Relaxed structures from a DFT study of Mo substituting for Al at the coincidence interface of RuAl(110) with Ta-terminated WC-type TaN(0001)

They can include metastable forms and reference structures, such as a clean host or a free molecule. Learned potentials proposed many of the starting structures, and made any amorphous part.

A periodic cell (Al71MoN60Ru72Ta80), relaxed in r2SCAN with the first 64 atoms held:
284
Lattice="5.9655 8.4365 0 -11.931 8.4365 0 0.6049 -0.4314 24.0188" pbc="T T T"
Ru -0.198 3.877 0.05
Ru 2.674 3.873 0.046
Ru -9.371 7.977 0.029
Ru 2.785 8.096 0.05
Ru 5.657 8.091 0.046
Ru -6.388 12.195 0.029
Ru -3.021 3.96 0.136
Ru -6.536 7.944 0.085
Ru -0.039 8.178 0.136
Ru -3.553 12.163 0.085
Al -7.869 5.762 0.229
Al -4.887 9.981 0.229
Al 1.196 1.733 0.281
Al -4.742 5.963 0.293
Al 4.179 5.951 0.281
Al -1.648 6.105 0.28
Al -1.759 10.181 0.293
Al 1.334 10.323 0.28
Al -1.744 1.773 0.514
Al 1.239 5.992 0.514
Al -7.832 10.123 0.498
Al -4.849 14.341 0.498
N -7.121 5.087 20.329
N -4.138 9.305 20.329
N 0.288 2.91 20.411
N 2.993 4.179 20.408
N -2.124 4.574 20.388
N 0.577 5.854 20.417
N -4.454 6.329 20.361
N -9.497 6.762 20.38
N 3.271 7.128 20.411
N -1.829 7.568 20.38
N -6.803 8.029 20.374
N 5.976 8.397 20.408
N 0.858 8.792 20.388
N -9.223 9.69 20.395
N 3.56 10.072 20.417
N -1.472 10.547 20.361
N -6.514 10.981 20.38
N 1.154 11.786 20.38
N -3.82 12.247 20.374
N -6.24 13.908 20.395
Ta -5.48 4.962 21.841
Ta -7.744 6.663 21.811
Ta -5.074 7.925 21.828
Ta -2.498 9.18 21.841
Ta -4.761 10.881 21.811
Ta -2.091 12.143 21.828
Ta -0.699 1.495 21.908
Ta 2.005 2.802 21.868
Ta -3.192 3.158 21.86
Ta -0.463 4.375 21.855
Ta 2.284 5.713 21.908
Ta -2.798 6.119 21.855
Ta 4.987 7.02 21.868
Ta -0.21 7.376 21.86
Ta -10.173 8.265 21.854
Ta 2.52 8.593 21.855
Ta -7.499 9.578 21.879
Ta 0.185 10.337 21.855
Ta -7.19 12.484 21.854
Ta -4.517 13.796 21.879
Ru -2.602 7.623 24.012
Ru 0.381 11.841 24.012
Al -4.739 3.883 2.285
Ru -6.283 5.935 2.28
Ru -3.241 5.976 2.318
Al -10.757 8.02 2.333
Al -4.774 8.024 2.267
Al -1.755 8.101 2.289
Ru -6.263 10.118 2.335
Ru -3.3 10.153 2.281
Ru -0.26 10.193 2.318
Al -7.768 12.238 2.327
Al -1.796 12.242 2.262
Ru -3.281 14.338 2.335
Ru -0.245 1.74 2.409
Al -1.719 3.864 2.388
Al 1.21 3.88 2.353
Ru -0.288 5.991 2.384
Ru 2.739 5.958 2.409
Al -7.818 8.032 2.36
Al 1.263 8.082 2.391
Al 4.192 8.099 2.357
Ru -9.307 10.165 2.389
Ru 2.694 10.208 2.384
Al -4.834 12.25 2.361
Ru -6.325 14.383 2.39
Ru 2.701 3.847 4.448
Ru -3.27 3.856 4.444
Al -7.751 5.936 4.446
Al -4.769 5.945 4.428
Ru -9.263 8.047 4.433
Ru -6.252 8.041 4.406
Ru -3.271 8.054 4.41
Al -4.767 10.153 4.447
Al -1.786 10.162 4.432
Ru -6.279 12.265 4.435
Ru -3.269 12.259 4.409
Ru -0.296 12.274 4.401
Al 1.194 1.745 4.533
Al -1.778 1.75 4.516
Ru -0.286 3.863 4.475
Al -1.78 5.964 4.505
Al 1.209 5.968 4.511
Al 4.176 5.965 4.538
Ru -0.286 8.071 4.454
Ru 2.694 8.084 4.482
Ru 5.675 8.068 4.46
Al -7.751 10.151 4.459
Al 1.199 10.183 4.5
Al -4.77 14.371 4.461
Al -4.784 3.831 6.522
Al 1.223 3.857 6.541
Ru -6.268 5.933 6.549
Al -7.75 8.049 6.48
Al -4.769 8.043 6.522
Al -1.784 8.046 6.55
Al -4.768 12.268 6.49
Al -1.784 12.261 6.527
Ru -0.29 1.766 6.622
Al -1.791 3.855 6.584
Ru -3.29 5.933 6.589
Ru -0.283 5.952 6.633
Ru 2.688 5.977 6.621
Al -10.725 8.075 6.551
Al 1.195 8.074 6.608
Al 4.184 8.079 6.569
Ru -3.284 10.15 6.552
Ru -9.216 10.179 6.578
Ru -6.259 10.159 6.561
Ru -0.305 10.157 6.588
Ru 2.689 10.193 6.63
Al -7.744 12.294 6.555
Ru -6.235 14.4 6.582
Ru -3.275 14.374 6.561
Al -4.842 5.935 8.637
Ru -9.18 8.053 8.621
Ru -6.325 8.056 8.614
Al -1.853 10.147 8.645
Ru -6.21 12.277 8.631
Ru -3.329 12.266 8.624
Al -1.755 1.746 8.723
Al 1.271 1.743 8.652
Ru -0.277 3.891 8.739
Ru 2.675 3.881 8.676
Al -7.756 5.902 8.671
Al -1.81 5.962 8.713
Al 4.247 5.968 8.661
Ru -3.29 8.023 8.671
Ru 2.718 8.094 8.739
Ru 5.687 8.092 8.675
Al -4.784 10.135 8.669
Al 1.179 10.132 8.743
Al -7.736 10.21 8.686
Ru -0.276 12.228 8.673
Al -4.742 14.413 8.684
Ru -3.284 3.83 8.763
Al 1.232 6.011 8.758
Ru -0.317 8.056 8.757
Al -4.864 8.043 10.507
Al -10.664 8.072 10.524
Al -1.853 12.236 10.512
Al -7.711 12.32 10.53
Al -7.741 8.061 10.741
Al -4.757 12.278 10.741
Al -4.88 3.655 10.802
Mo -1.75 3.865 10.788
Al 1.329 4.007 10.788
Al -1.916 7.897 10.783
Al 1.221 8.094 10.751
Al 4.323 8.196 10.764
Ru -0.051 1.842 10.888
Ru -3.548 5.865 10.897
Ru 2.941 6.075 10.913
Ru -0.575 10.067 10.929
Ru -6.367 5.867 10.987
Ru -0.253 5.968 11.003
Ru -3.404 10.088 10.989
Ru -9.161 10.201 10.988
Ru -6.276 10.206 10.979
Ru 2.785 10.172 11.011
Ru -6.159 14.416 10.992
Ru -3.274 14.408 10.977
Ta -5.106 7.893 13.144
Ta -10.247 8.254 13.148
Ta -2.129 12.111 13.149
Ta -0.807 1.479 13.198
Ta 1.932 2.693 13.214
Ta -3.107 3.269 13.24
Ta -0.412 4.42 13.238
Ta -5.368 4.971 13.228
Ta 2.187 5.69 13.209
Ta -2.666 6.207 13.193
Ta -7.785 6.588 13.181
Ta 4.907 6.912 13.212
Ta -0.109 7.472 13.21
Ta 2.568 8.645 13.209
Ta -2.374 9.189 13.224
Ta -7.542 9.56 13.177
Ta 0.304 10.439 13.21
Ta -4.804 10.806 13.182
Ta -7.262 12.472 13.153
Ta -4.558 13.779 13.177
N -7.11 5.08 14.649
N -4.416 6.337 14.649
N -6.833 8.014 14.636
N 5.944 8.389 14.646
N -4.125 9.297 14.646
N -9.255 9.668 14.648
N -6.55 10.938 14.638
N -3.851 12.232 14.638
N -6.273 13.886 14.648
N -3.567 15.158 14.637
N 0.259 2.879 14.682
N -4.745 3.389 14.72
N 2.966 4.168 14.654
N -2.071 4.618 14.696
N 0.559 5.869 14.688
N 3.246 7.1 14.681
N -1.757 7.601 14.706
N 0.912 8.844 14.692
N 3.538 10.088 14.687
N -1.434 10.556 14.656
Ta -0.707 1.5 16.097
Ta 1.981 2.774 16.09
Ta -3.073 3.215 16.11
Ta -0.398 4.46 16.108
Ta -5.445 4.925 16.09
Ta 2.277 5.719 16.1
Ta -2.763 6.181 16.092
Ta -7.837 6.609 16.064
Ta 4.963 6.994 16.087
Ta -0.089 7.432 16.102
Ta -5.143 7.88 16.052
Ta -10.243 8.265 16.062
Ta 2.583 8.679 16.101
Ta -2.461 9.141 16.086
Ta -7.547 9.545 16.069
Ta 0.219 10.399 16.096
Ta -4.853 10.826 16.064
Ta -2.162 12.098 16.056
Ta -7.26 12.483 16.064
Ta -4.564 13.764 16.069
N 0.294 2.908 17.543
N 2.986 4.185 17.533
N -2.085 4.612 17.541
N -7.142 5.061 17.505
N 0.597 5.867 17.545
N -4.457 6.329 17.514
N 3.277 7.128 17.541
N -1.78 7.577 17.53
N -6.838 8.017 17.505
N 5.968 8.404 17.532
N 0.898 8.829 17.538
N -4.159 9.278 17.503
N -9.237 9.676 17.521
N 3.58 10.084 17.545
N -1.475 10.546 17.515
N -6.552 10.955 17.511
N 1.201 11.796 17.535
N -3.856 12.236 17.505
N -6.254 13.895 17.521
N -3.569 15.174 17.51
Ta -7.832 6.616 18.939
Ta -5.145 7.881 18.942
Ta -4.848 10.834 18.939
Ta -2.162 12.099 18.942
Ta -0.701 1.505 18.997
Ta 1.992 2.781 18.977
Ta -3.089 3.193 18.98
Ta -0.405 4.459 18.985
Ta -5.452 4.919 18.955
Ta 2.282 5.723 18.997
Ta -2.78 6.162 18.966
Ta 4.975 6.999 18.976
Ta -0.106 7.412 18.978
Ta -10.228 8.283 18.964
Ta 2.577 8.677 18.983
Ta -2.469 9.137 18.953
Ta -7.534 9.562 18.968
Ta 0.202 10.38 18.967
Ta -7.246 12.501 18.964
Ta -4.552 13.78 18.968

A slab (Al71MoN60Ru72Ta80), relaxed in r2SCAN with the first 64 atoms held:
284
Lattice="5.9655 8.4365 0 -11.931 8.4365 0 0 0 34.61" pbc="T T F"
N -7.121 5.087 13.635
N -4.138 9.305 13.635
N 0.288 2.91 13.717
N -2.124 4.574 13.695
N 0.577 5.854 13.723
N -4.454 6.329 13.667
N -9.497 6.762 13.686
N 3.271 7.128 13.717
N -1.829 7.568 13.686
N -6.803 8.029 13.68
N 0.858 8.792 13.695
N -9.223 9.69 13.701
N 3.56 10.072 13.723
N -1.472 10.547 13.667
N -6.514 10.981 13.686
N 1.154 11.786 13.686
N -3.82 12.247 13.68
N -8.938 12.615 13.714
N -6.24 13.908 13.701
N -5.955 16.833 13.714
Ta -5.48 4.962 15.148
Ta -7.744 6.663 15.117
Ta -5.074 7.925 15.134
Ta -2.498 9.18 15.148
Ta -4.761 10.881 15.117
Ta -2.091 12.143 15.134
Ta -0.699 1.495 15.214
Ta -3.192 3.158 15.166
Ta -0.463 4.375 15.161
Ta 2.284 5.713 15.214
Ta -2.798 6.119 15.161
Ta -0.21 7.376 15.166
Ta -10.173 8.265 15.16
Ta 2.52 8.593 15.161
Ta -7.499 9.578 15.185
Ta 0.185 10.337 15.161
Ta -9.926 11.238 15.174
Ta -7.19 12.484 15.16
Ta -4.517 13.796 15.185
Ta -6.944 15.456 15.174
Ru -2.602 7.623 17.318
Ru 0.381 11.841 17.318
Ru 0.407 3.446 17.375
Ru -8.766 7.546 17.354
Ru -5.931 7.513 17.41
Ru 3.39 7.664 17.375
Ru -2.948 11.731 17.41
Ru -5.783 11.764 17.354
Ru -8.652 11.877 17.371
Ru -5.669 16.095 17.371
Ru -2.416 3.528 17.461
Ru 0.566 7.746 17.461
Al -7.264 5.331 17.554
Al -4.137 5.532 17.618
Al -1.043 5.674 17.604
Al -4.282 9.549 17.554
Al -10.13 9.738 17.606
Al -1.155 9.75 17.618
Al 1.939 9.892 17.604
Al -7.148 13.956 17.606
Al -1.139 1.342 17.839
Al 1.844 5.56 17.839
Al -7.227 9.692 17.823
Al -4.244 13.91 17.823
Ta -0.691 1.522 6.522
Ta -3.074 3.207 6.514
Ta -0.391 4.473 6.519
Ta -5.459 4.899 6.502
Ta 2.291 5.741 6.522
Ta -2.775 6.161 6.507
Ta -7.848 6.593 6.502
Ta -0.091 7.425 6.514
Ta -5.162 7.855 6.5
Ta -10.237 8.279 6.515
Ta 2.591 8.691 6.52
Ta -2.476 9.117 6.502
Ta -7.552 9.546 6.509
Ta 0.208 10.379 6.507
Ta -4.866 10.811 6.502
Ta -9.939 11.228 6.52
Ta -2.179 12.074 6.5
Ta -7.254 12.497 6.515
Ta -4.569 13.764 6.509
Ta -6.956 15.446 6.52
N 0.303 2.928 7.991
N -2.081 4.614 7.982
N 0.602 5.879 7.989
N -4.464 6.308 7.97
N 3.286 7.146 7.991
N -1.781 7.57 7.975
N -6.851 8.002 7.971
N 0.902 8.832 7.982
N -4.166 9.265 7.968
N -9.24 9.685 7.984
N 3.585 10.097 7.989
N -1.481 10.527 7.97
N -6.555 10.953 7.977
N 1.202 11.788 7.975
N -3.868 12.22 7.971
N -8.943 12.634 7.989
N -1.183 13.483 7.968
N -6.258 13.903 7.984
N -3.572 15.171 7.977
N -5.961 16.852 7.989
Ta -0.691 1.524 9.4
Ta -3.075 3.209 9.39
Ta -0.392 4.474 9.396
Ta -5.456 4.905 9.373
Ta 2.292 5.742 9.4
Ta -2.774 6.166 9.381
Ta -7.841 6.6 9.374
Ta -0.092 7.428 9.39
Ta -5.157 7.863 9.371
Ta -10.232 8.282 9.391
Ta 2.59 8.692 9.396
Ta -2.473 9.124 9.373
Ta -7.545 9.551 9.384
Ta 0.209 10.384 9.381
Ta -4.859 10.818 9.374
Ta -9.936 11.23 9.397
Ta -2.174 12.081 9.371
Ta -7.249 12.5 9.391
Ta -4.562 13.769 9.384
Ta -6.953 15.448 9.397
N 0.299 2.922 10.847
N -2.086 4.61 10.834
N -7.143 5.055 10.811
N 0.6 5.873 10.843
N -4.462 6.313 10.817
N 3.282 7.14 10.847
N -1.784 7.57 10.825
N -6.844 8.014 10.819
N 0.896 8.828 10.834
N -4.16 9.273 10.811
N -9.232 9.688 10.838
N 3.583 10.091 10.843
N -1.479 10.532 10.817
N -6.551 10.957 10.827
N 1.199 11.788 10.825
N -3.861 12.232 10.819
N -8.943 12.635 10.845
N -6.249 13.906 10.838
N -3.568 15.175 10.827
N -5.96 16.853 10.845
Ta -7.831 6.614 12.25
Ta -4.848 10.832 12.25
Ta -0.7 1.511 12.303
Ta -3.09 3.194 12.278
Ta -0.406 4.463 12.286
Ta -5.453 4.913 12.256
Ta 2.282 5.729 12.303
Ta -2.781 6.159 12.267
Ta -0.107 7.413 12.277
Ta -5.145 7.876 12.25
Ta -10.227 8.287 12.277
Ta 2.577 8.681 12.286
Ta -2.47 9.131 12.256
Ta -7.533 9.563 12.28
Ta 0.201 10.377 12.267
Ta -9.938 11.224 12.286
Ta -2.163 12.094 12.25
Ta -7.244 12.506 12.277
Ta -4.55 13.781 12.28
Ta -6.955 15.442 12.286
Al -4.138 3.447 19.61
Ru -5.681 5.503 19.606
Ru -2.642 5.54 19.637
Al -4.177 7.591 19.599
Al -1.156 7.664 19.611
Ru -2.699 9.72 19.606
Ru 0.338 9.759 19.632
Al -1.194 11.81 19.599
Ru 0.361 1.295 19.727
Al -1.114 3.427 19.719
Al 1.816 3.437 19.681
Ru 3.344 5.515 19.732
Ru 0.317 5.551 19.704
Al -10.145 7.582 19.672
Al -7.214 7.593 19.696
Al 1.869 7.644 19.716
Al 4.799 7.655 19.684
Ru -8.696 9.724 19.712
Ru -5.662 9.681 19.665
Ru 3.3 9.771 19.701
Al -7.162 11.801 19.672
Al -4.232 11.812 19.697
Ru -5.716 13.943 19.716
Ru -2.68 13.898 19.664
Al -4.163 5.512 21.744
Ru -2.669 7.622 21.739
Al -1.183 9.732 21.743
Ru 0.313 11.843 21.738
Al -1.166 1.305 21.809
Ru -2.676 3.406 21.776
Ru 0.326 3.411 21.808
Al -7.144 5.497 21.773
Al -1.187 5.518 21.803
Al 1.816 5.523 21.82
Ru -8.65 7.601 21.788
Ru -5.656 7.606 21.76
Ru 0.308 7.627 21.771
Ru 3.305 7.641 21.807
Al -10.122 9.727 21.841
Al -7.154 9.711 21.795
Al -4.161 9.715 21.778
Al 1.785 9.739 21.786
Ru -8.635 11.834 21.796
Ru -5.668 11.822 21.789
Ru -2.674 11.825 21.76
Al -4.174 13.932 21.795
Ru -5.651 16.056 21.8
Al -7.149 13.948 21.857
Ru 0.307 1.292 23.932
Al -4.173 3.399 23.871
Al -1.184 3.409 23.89
Al 1.81 3.401 23.91
Ru -5.651 5.509 23.882
Ru -2.685 5.505 23.901
Ru 0.311 5.509 23.918
Ru 3.289 5.516 23.938
Al -10.128 7.612 23.904
Al -7.148 7.609 23.88
Al -4.159 7.618 23.862
Al -1.187 7.614 23.872
Al 1.796 7.622 23.891
Al 4.793 7.612 23.905
Ru -8.637 9.72 23.922
Ru -5.658 9.717 23.898
Ru -2.666 9.725 23.885
Ru 0.306 9.727 23.891
Ru 3.295 9.732 23.911
Al -7.149 11.834 23.905
Al -4.163 11.825 23.881
Al -1.174 11.834 23.861
Ru -5.645 13.941 23.931
Ru -2.672 13.933 23.895
Ru -2.679 3.414 26.003
Ru 0.302 3.407 26.016
Al -7.145 5.503 25.992
Al -4.188 5.529 25.997
Al -1.186 5.52 26.009
Al 1.796 5.507 26.029
Ru -8.636 7.605 25.99
Ru -5.659 7.62 25.976
Ru -2.678 7.618 25.975
Ru 0.309 7.617 25.983
Ru 3.297 7.611 26.014
Al -10.106 9.722 26.034
Al -7.143 9.726 26.012
Al -4.162 9.721 25.989
Al -1.183 9.718 25.995
Al 1.777 9.726 26.01
Ru -8.64 11.834 26.002
Ru -5.649 11.824 25.993
Ru -2.663 11.819 25.977
Ru 0.31 11.837 25.972
Al -7.141 13.928 26.031
Al -4.137 13.915 26.014
Ru -5.652 16.036 26.021
Mo -1.185 1.289 26.098
Ru 0.334 1.289 28.135
Al -4.204 3.393 28.08
Al -1.195 3.396 28.148
Al 1.83 3.404 28.099
Ru -5.666 5.505 28.093
Ru -2.692 5.486 28.086
Ru 0.299 5.485 28.105
Ru 3.294 5.524 28.111
Al -10.09 7.615 28.095
Al -7.139 7.618 28.072
Al -4.167 7.602 28.064
Al -1.194 7.594 28.064
Al 1.766 7.601 28.088
Ru -8.611 9.728 28.111
Ru -5.64 9.723 28.095
Ru -2.68 9.716 28.087
Ru 0.285 9.713 28.093
Ru 3.258 9.721 28.126
Al -7.134 11.85 28.08
Al -4.153 11.84 28.071
Al -1.181 11.825 28.066
Ru -2.654 13.935 28.101
Ru -5.635 13.957 28.104
Al 4.789 7.612 28.154

A slab (Al71MoN60Ru72Ta80), relaxed in r2SCAN with the first 64 atoms held:
284
Lattice="5.9655 8.4365 0 -11.931 8.4365 0 0 0 34.61" pbc="T T F"
N -7.121 5.087 13.635
N -4.138 9.305 13.635
N 0.288 2.91 13.717
N -2.124 4.574 13.695
N 0.577 5.854 13.723
N -4.454 6.329 13.667
N -9.497 6.762 13.686
N 3.271 7.128 13.717
N -1.829 7.568 13.686
N -6.803 8.029 13.68
N 0.858 8.792 13.695
N -9.223 9.69 13.701
N 3.56 10.072 13.723
N -1.472 10.547 13.667
N -6.514 10.981 13.686
N 1.154 11.786 13.686
N -3.82 12.247 13.68
N -8.938 12.615 13.714
N -6.24 13.908 13.701
N -5.955 16.833 13.714
Ta -5.48 4.962 15.148
Ta -7.744 6.663 15.117
Ta -5.074 7.925 15.134
Ta -2.498 9.18 15.148
Ta -4.761 10.881 15.117
Ta -2.091 12.143 15.134
Ta -0.699 1.495 15.214
Ta -3.192 3.158 15.166
Ta -0.463 4.375 15.161
Ta 2.284 5.713 15.214
Ta -2.798 6.119 15.161
Ta -0.21 7.376 15.166
Ta -10.173 8.265 15.16
Ta 2.52 8.593 15.161
Ta -7.499 9.578 15.185
Ta 0.185 10.337 15.161
Ta -9.926 11.238 15.174
Ta -7.19 12.484 15.16
Ta -4.517 13.796 15.185
Ta -6.944 15.456 15.174
Ru -2.602 7.623 17.318
Ru 0.381 11.841 17.318
Ru 0.407 3.446 17.375
Ru -8.766 7.546 17.354
Ru -5.931 7.513 17.41
Ru 3.39 7.664 17.375
Ru -2.948 11.731 17.41
Ru -5.783 11.764 17.354
Ru -8.652 11.877 17.371
Ru -5.669 16.095 17.371
Ru -2.416 3.528 17.461
Ru 0.566 7.746 17.461
Al -7.264 5.331 17.554
Al -4.137 5.532 17.618
Al -1.043 5.674 17.604
Al -4.282 9.549 17.554
Al -10.13 9.738 17.606
Al -1.155 9.75 17.618
Al 1.939 9.892 17.604
Al -7.148 13.956 17.606
Al -1.139 1.342 17.839
Al 1.844 5.56 17.839
Al -7.227 9.692 17.823
Al -4.244 13.91 17.823
Ta -0.691 1.522 6.522
Ta -3.074 3.207 6.514
Ta -0.391 4.473 6.52
Ta -5.459 4.899 6.502
Ta 2.291 5.741 6.522
Ta -2.775 6.161 6.508
Ta -7.848 6.593 6.502
Ta -0.091 7.425 6.514
Ta -5.162 7.856 6.5
Ta -10.237 8.279 6.515
Ta 2.591 8.691 6.52
Ta -2.476 9.117 6.502
Ta -7.552 9.546 6.509
Ta 0.208 10.379 6.508
Ta -4.865 10.811 6.502
Ta -9.939 11.228 6.52
Ta -2.179 12.074 6.5
Ta -7.254 12.497 6.515
Ta -4.569 13.764 6.509
Ta -6.956 15.446 6.52
N 0.303 2.928 7.991
N -2.081 4.614 7.983
N 0.602 5.879 7.989
N -4.464 6.308 7.97
N 3.286 7.146 7.991
N -1.781 7.57 7.976
N -6.851 8.002 7.971
N 0.902 8.832 7.983
N -4.166 9.265 7.968
N -9.24 9.685 7.984
N 3.585 10.097 7.989
N -1.481 10.527 7.97
N -6.555 10.953 7.977
N 1.202 11.788 7.976
N -3.868 12.22 7.971
N -8.944 12.634 7.989
N -1.183 13.483 7.968
N -6.258 13.903 7.984
N -3.572 15.171 7.977
N -5.961 16.852 7.989
Ta -0.691 1.524 9.401
Ta -3.075 3.209 9.39
Ta -0.392 4.474 9.397
Ta -5.456 4.905 9.374
Ta 2.292 5.742 9.401
Ta -2.774 6.166 9.381
Ta -7.841 6.6 9.374
Ta -0.092 7.428 9.39
Ta -5.157 7.863 9.372
Ta -10.232 8.282 9.391
Ta 2.59 8.692 9.397
Ta -2.473 9.124 9.374
Ta -7.545 9.551 9.384
Ta 0.209 10.384 9.381
Ta -4.859 10.818 9.374
Ta -9.936 11.23 9.397
Ta -2.174 12.081 9.372
Ta -7.249 12.5 9.391
Ta -4.562 13.769 9.384
Ta -6.953 15.448 9.397
N 0.299 2.922 10.847
N -2.087 4.61 10.834
N -7.142 5.055 10.811
N 0.6 5.873 10.844
N -4.462 6.313 10.817
N 3.282 7.14 10.847
N -1.784 7.57 10.825
N -6.844 8.014 10.819
N 0.896 8.828 10.835
N -4.16 9.273 10.811
N -9.232 9.688 10.838
N 3.583 10.091 10.844
N -1.479 10.532 10.817
N -6.551 10.957 10.827
N 1.199 11.788 10.825
N -3.861 12.232 10.819
N -8.943 12.635 10.845
N -6.249 13.906 10.838
N -3.568 15.175 10.827
N -5.96 16.853 10.845
Ta -7.831 6.614 12.25
Ta -4.848 10.832 12.25
Ta -0.7 1.511 12.303
Ta -3.09 3.194 12.278
Ta -0.406 4.463 12.286
Ta -5.453 4.913 12.256
Ta 2.282 5.729 12.303
Ta -2.782 6.159 12.267
Ta -0.107 7.413 12.278
Ta -5.145 7.876 12.25
Ta -10.227 8.287 12.277
Ta 2.577 8.681 12.286
Ta -2.47 9.131 12.256
Ta -7.533 9.563 12.28
Ta 0.201 10.377 12.267
Ta -9.938 11.224 12.286
Ta -2.162 12.094 12.25
Ta -7.244 12.506 12.277
Ta -4.55 13.781 12.28
Ta -6.955 15.442 12.286
Al -4.138 3.451 19.61
Ru -5.681 5.507 19.605
Ru -2.642 5.546 19.636
Al -4.176 7.595 19.601
Al -1.155 7.67 19.611
Ru -2.699 9.725 19.606
Ru 0.341 9.764 19.635
Al -1.194 11.814 19.599
Ru 0.363 1.301 19.729
Al -1.112 3.432 19.713
Al 1.821 3.442 19.677
Ru 3.346 5.519 19.73
Ru 0.319 5.558 19.702
Al -10.144 7.586 19.672
Al -7.213 7.598 19.698
Al 1.87 7.65 19.715
Al 4.799 7.66 19.68
Ru -8.697 9.729 19.716
Ru -5.663 9.685 19.665
Ru 3.301 9.776 19.702
Al -7.161 11.804 19.674
Al -4.236 11.816 19.694
Ru -5.716 13.946 19.716
Ru -2.679 13.903 19.665
Al -4.166 5.52 21.748
Ru -2.669 7.629 21.739
Al -1.185 9.739 21.743
Ru 0.313 11.849 21.737
Al -1.164 1.314 21.812
Ru -2.671 3.421 21.768
Ru 0.335 3.425 21.795
Al -7.144 5.503 21.774
Al -1.183 5.529 21.799
Al 1.821 5.535 21.815
Ru -8.649 7.61 21.791
Ru -5.657 7.612 21.762
Ru 0.311 7.64 21.771
Ru 3.31 7.644 21.803
Al -7.152 9.718 21.798
Al -4.164 9.719 21.776
Al 1.797 9.748 21.803
Ru -8.634 11.839 21.8
Ru -5.669 11.828 21.795
Ru -2.682 11.831 21.754
Al -4.173 13.938 21.794
Ru -5.653 16.057 21.796
Al -10.127 9.733 21.853
Al -7.149 13.953 21.858
Al -1.201 11.843 23.839
Ru 0.313 1.3 23.927
Al -4.169 3.409 23.864
Al -1.155 3.42 23.865
Al 1.806 3.409 23.916
Ru -5.656 5.504 23.89
Ru -2.674 5.508 23.897
Ru 0.322 5.531 23.908
Ru 3.288 5.522 23.938
Al -10.131 7.624 23.904
Al -7.141 7.615 23.886
Al -4.16 7.618 23.863
Al -1.186 7.627 23.873
Al 1.804 7.645 23.888
Al 4.789 7.629 23.911
Ru -8.629 9.73 23.928
Ru -5.653 9.727 23.906
Ru -2.675 9.729 23.884
Ru 0.296 9.75 23.896
Ru 3.303 9.757 23.913
Al -7.148 11.842 23.912
Al -4.159 11.836 23.891
Ru -5.648 13.948 23.928
Ru -2.677 13.95 23.895
Al -1.171 1.29 26.01
Ru -2.681 3.41 26.012
Ru 0.287 3.409 26.006
Al -7.156 5.525 25.984
Al -4.167 5.537 25.973
Al -1.168 5.524 25.992
Al 1.79 5.514 26.036
Ru -8.634 7.629 25.993
Ru -5.649 7.623 25.987
Ru -2.675 7.62 25.982
Ru 0.309 7.637 25.991
Ru 3.29 7.63 26.005
Al -10.135 9.739 26.03
Al -7.137 9.738 26.026
Al -4.153 9.739 26.01
Al -1.198 9.73 25.986
Al 1.801 9.717 25.977
Ru -8.639 11.843 26.009
Ru -5.646 11.843 25.997
Ru -2.646 11.843 25.987
Ru 0.314 11.845 26.004
Al -7.145 13.95 26.036
Al -4.147 13.947 26.02
Ru -5.651 16.056 26.004
Mo -4.167 3.407 28.039
Ru 0.285 1.291 28.121
Al -1.165 3.404 28.147
Al 1.787 3.411 28.091
Ru -5.655 5.485 28.089
Ru -2.68 5.48 28.092
Ru 0.279 5.521 28.119
Ru 3.285 5.513 28.123
Al -10.122 7.627 28.087
Al -4.158 7.626 28.075
Al -1.185 7.625 28.075
Al 1.793 7.62 28.085
Al 4.795 7.594 28.089
Al -7.15 7.655 28.076
Ru -8.645 9.743 28.115
Ru -5.638 9.735 28.109
Ru -2.646 9.729 28.104
Ru 0.313 9.773 28.091
Ru 3.288 9.765 28.104
Al -7.139 11.845 28.089
Al -4.142 11.839 28.077
Al -1.201 11.844 28.137
Ru -5.631 13.942 28.115
Ru -2.64 13.958 28.106
